PET-OMat-S (machine-learned potential) predicts that Hf₂InN (space group #160) has a Voigt–Reuss–Hill shear modulus of 81.38 GPa, a Young's modulus E in the Hill approximation of 204.5 GPa, an elastic stiffness constant C11 of 258.9 GPa, an elastic stiffness constant C12 of 83.51 GPa, an elastic stiffness constant C13 of 86.16 GPa and an elastic stiffness constant C33 of 232.1 GPa.
SevenNet-l3i5 (machine-learned potential) predicts that CaCuBi (space group #129) has a Voigt–Reuss–Hill shear modulus of 5.84 GPa, a Young's modulus E in the Hill approximation of 16.53 GPa, an elastic stiffness constant C11 of 49.42 GPa, an elastic stiffness constant C12 of 22.47 GPa, an elastic stiffness constant C13 of 22.31 GPa and an elastic stiffness constant C33 of 57.67 GPa.
MACE-MPA-0+D3(BJ) (machine-learned potential) gives NaLiScSbS₄ (space group #10) a Voigt–Reuss–Hill shear modulus of 32.15 GPa, a Young's modulus E in the Hill approximation of 80.10 GPa, an ω_max(Γ) of the simulation cell of 302.2 cm^-1, a ΔH_mix relative to Na₂ScSbS₄ (P2/m) and Li₂ScSbS₄ (P2/m) of -1.965 meV atom⁻¹, a ν_VRH of 0.246 and a polycrystalline longitudinal sound velocity of 5.252 km/s.
PET-OMat-S (machine-learned potential) predicts that RuIr₂Co (space group #8) has a Voigt–Reuss–Hill shear modulus of 127.1 GPa, a Young's modulus E in the Hill approximation of 327.4 GPa, a ν_VRH of 0.288, a polycrystalline longitudinal sound velocity of 5.050 km/s, a transverse elastic wave velocity in the polycrystal of 2.757 km/s and a Debye temperature ΘD from the average sound velocity of 384.3 K.
PET-MAD-S 1.6 (machine-learned potential) predicts that Zn5SeTe4 (space group I-4m2) has a Voigt–Reuss–Hill shear modulus of 24.77 GPa, a Young's modulus E in the Hill approximation of 63.61 GPa, an elastic stiffness constant C11 of 87.86 GPa, an elastic stiffness constant C12 of 20.77 GPa, an elastic stiffness constant C13 of 38.94 GPa and an elastic stiffness constant C33 of 68.89 GPa.
PET-OMat-S (machine-learned potential) predicts that Ag3Cu (space group R-3m) has a Voigt–Reuss–Hill shear modulus of 24.40 GPa, a Young's modulus E in the Hill approximation of 67.44 GPa, an elastic stiffness constant C11 of 139.2 GPa, an elastic stiffness constant C12 of 79.04 GPa, an elastic stiffness constant C13 of 68.41 GPa and an elastic stiffness constant C33 of 146.3 GPa.
MACE-MPA-0 (machine-learned potential) gives LaPt4Au8 (space group I4/mmm) a Voigt–Reuss–Hill shear modulus of 28.20 GPa, a Young's modulus E in the Hill approximation of 78.64 GPa, an elastic stiffness constant C11 of 198.9 GPa, an elastic stiffness constant C12 of 91.47 GPa, an elastic stiffness constant C13 of 94.12 GPa and an elastic stiffness constant C33 of 163.2 GPa.
MACE-MPA-0 (machine-learned potential) gives ordered Hf₀.₅Ti₀.₅Ni (space group #11) a Voigt–Reuss–Hill shear modulus of 34.70 GPa, a Young's modulus E in the Hill approximation of 95.21 GPa, a ν_VRH of 0.372, a polycrystalline longitudinal sound velocity of 4.235 km/s, a transverse elastic wave velocity in the polycrystal of 1.914 km/s and a Debye temperature ΘD from the average sound velocity of 260.2 K.
PET-OMAD-S (machine-learned potential) predicts that Y5RuCu4 (space group P4/mmm) has a Voigt–Reuss–Hill shear modulus of 36.23 GPa, a Young's modulus E in the Hill approximation of 94.13 GPa, an elastic stiffness constant C11 of 131.2 GPa, an elastic stiffness constant C12 of 51.89 GPa, an elastic stiffness constant C13 of 54.55 GPa and an elastic stiffness constant C33 of 118.9 GPa.
r2SCAN+D3(BJ) predicts that Bi₂SSe₂ (space group #8) has a Voigt–Reuss–Hill shear modulus of 20.73 GPa, a Young's modulus E in the Hill approximation of 51.70 GPa and a ν_VRH of 0.247.
HSE06 gives NaAg₃ZrSe₄ (space group #215) a Voigt–Reuss–Hill shear modulus of 11.06 GPa, a Young's modulus E in the Hill approximation of 29.42 GPa, an elastic stiffness constant C11 of 51.05 GPa, an elastic stiffness constant C12 of 17.78 GPa, an elastic stiffness constant C44 of 8.37 GPa and a ν_VRH of 0.330.
PBEsol gives Ba₃Al₂Ge₄ (space group #12) a Voigt–Reuss–Hill shear modulus of 32.93 GPa, a Young's modulus E in the Hill approximation of 80.13 GPa, a ν_VRH of 0.216, a polycrystalline longitudinal sound velocity of 4.147 km/s, a transverse elastic wave velocity in the polycrystal of 2.494 km/s and a Debye temperature ΘD from the average sound velocity of 276.0 K.
MACE-MPA-0 (machine-learned potential) predicts that Ba3LaMg10Si6 (space group I4mm) has a Voigt–Reuss–Hill shear modulus of 30.51 GPa, a Young's modulus E in the Hill approximation of 74.55 GPa, an ω_max(Γ) of the simulation cell of 310.9 cm^-1, a ΔH_mix relative to La₂Mg₅Si₃ (P4mm) and Ba₂Mg₅Si₃ (P4mm) of 17.40 meV atom⁻¹, a ν_VRH of 0.222 and a polycrystalline longitudinal sound velocity of 5.152 km/s.
SevenNet-l3i5 (machine-learned potential) gives LuLaO₂ (space group #166) a Voigt–Reuss–Hill shear modulus of 46.89 GPa, a Young's modulus E in the Hill approximation of 123.3 GPa, an elastic stiffness constant C11 of 233.6 GPa, an elastic stiffness constant C12 of 110.7 GPa, an elastic stiffness constant C13 of 47.28 GPa and an elastic stiffness constant C33 of 159.5 GPa.
MACE-MPA-0 (machine-learned potential) predicts that La₅As₂P₂Sb (space group #12) has a Voigt–Reuss–Hill shear modulus of 40.18 GPa, a Young's modulus E in the Hill approximation of 98.63 GPa, an ω_max(Γ) of the simulation cell of 225.3 cm^-1, a ΔH_mix relative to La₅P₄Sb (C2/m) and La₅As₄Sb (C2/m) of 4.970 meV atom⁻¹, a ν_VRH of 0.227 and a polycrystalline longitudinal sound velocity of 4.470 km/s.
MACE-MPA-0 (machine-learned potential) predicts that Ag₄CuIn (space group #156) has a Voigt–Reuss–Hill shear modulus of 20.63 GPa, a Young's modulus E in the Hill approximation of 56.62 GPa, an elastic stiffness constant C11 of 93.13 GPa, an elastic stiffness constant C12 of 65.41 GPa, an elastic stiffness constant C13 of 56.36 GPa and an elastic stiffness constant C33 of 125.0 GPa.
PET-OMat-S (machine-learned potential) gives Cd₄Zn₆Te₃SSe₆ (space group #6) a Voigt–Reuss–Hill shear modulus of 19.79 GPa, a Young's modulus E in the Hill approximation of 51.86 GPa, an ω_max(Γ) of the simulation cell of 262.3 cm^-1, a ΔH_mix relative to Cd₂Zn₃S₂Se₃ (R3m) and Cd₂Zn₃Te₂Se₃ (R3m) of 12.18 meV atom⁻¹, a ν_VRH of 0.311 and a polycrystalline longitudinal sound velocity of 3.708 km/s.
PET-MAD-S 1.6 (machine-learned potential) predicts that Pd₁₀InHgSe₂ (space group #139) has a Voigt–Reuss–Hill shear modulus of 38.81 GPa, a Young's modulus E in the Hill approximation of 106.0 GPa, an ω_max(Γ) of the simulation cell of 217.2 cm^-1, a ΔH_mix relative to Pd₅InSe (P4/mmm) and Pd₅HgSe (P4/mmm) of -3.907 meV atom⁻¹, a ν_VRH of 0.366 and a polycrystalline longitudinal sound velocity of 4.086 km/s.
PET-OMat-S+D3(BJ) (machine-learned potential) predicts that ZrPt4S5Se5 (space group Cm) (remark: doubtful: it relaxed to a cell whose proportions differ from the given one's by over 8%) has a Voigt–Reuss–Hill shear modulus of 29.68 GPa, a Young's modulus E in the Hill approximation of 74.77 GPa and a ν_VRH of 0.260.
PBEsol gives chalcopyrite CdGeP₂ (space group #122) a Voigt–Reuss–Hill shear modulus of 37.31 GPa, a Young's modulus E in the Hill approximation of 95.98 GPa, an elastic stiffness constant C11 of 111.0 GPa, an elastic stiffness constant C12 of 57.13 GPa, an elastic stiffness constant C13 of 59.25 GPa and an elastic stiffness constant C33 of 101.2 GPa.
EAM (force field) gives Cu₅AgAl₉ (space group #5) a Voigt–Reuss–Hill shear modulus of 34.11 GPa, a Young's modulus E in the Hill approximation of 92.35 GPa, an ω_max(Γ) of the simulation cell of 292.3 cm^-1, a ΔH_mix relative to Ag₂Al₃ (Immm) and Cu₂Al₃ (Immm) of 2.879 meV atom⁻¹, a ν_VRH of 0.354 and a polycrystalline longitudinal sound velocity of 5.574 km/s.
Stillinger-Weber (force field) predicts that Cd₄ZnSeTe₄ (space group #8) has a Voigt–Reuss–Hill shear modulus of 21.80 GPa, a Young's modulus E in the Hill approximation of 56.65 GPa, a ν_VRH of 0.299, a polycrystalline longitudinal sound velocity of 3.614 km/s, a transverse elastic wave velocity in the polycrystal of 1.934 km/s and a Debye temperature ΘD from the average sound velocity of 203.7 K.
PET-OMat-S (machine-learned potential) predicts that RuWPt₄Al₈ (space group #12) has a Voigt–Reuss–Hill shear modulus of 71.14 GPa, a Young's modulus E in the Hill approximation of 185.3 GPa, an ω_max(Γ) of the simulation cell of 358.6 cm^-1, a ΔH_mix relative to RuPt₂Al₄ (R-3m) and WPt₂Al₄ (R-3m) of 3.256 meV atom⁻¹, a ν_VRH of 0.303 and a polycrystalline longitudinal sound velocity of 5.094 km/s.
PET-MAD-S 1.6 (machine-learned potential) predicts that MgHfPt₂Sb₂ (space group #122) has a Voigt–Reuss–Hill shear modulus of 39.20 GPa, a Young's modulus E in the Hill approximation of 105.1 GPa, an elastic stiffness constant C11 of 151.2 GPa, an elastic stiffness constant C12 of 94.57 GPa, an elastic stiffness constant C13 of 88.54 GPa and an elastic stiffness constant C33 of 147.1 GPa.